vdW-DF3-opt2 predicts that hexagonal lanthanum indium copper silicide (La2InCuSi2) (space group #187) has a formation energy of -0.5 eV/atom.